Simulation summary

Within r2SCAN+rVV10, the band of the Si-O stretch of OH bonded to Si (mixed with the motion of the slab's own bonds; 2 modes per cell) at the reacting site after the step O-H* + BCl3 → O-BCl2* + HCl on (101)-oriented alpha-cristobalite SiO2 with 4.9 Q3 Si-OH surface sites per nm² (1.6 nm² cell) (remark: such values missed their lab check in r2SCAN+rVV10; the product may have lower forms) is found to have a harmonic wavenumber (intensity-weighted mean) of 970 cm-1 and a harmonic wavenumber with D in place of H of 943 cm-1.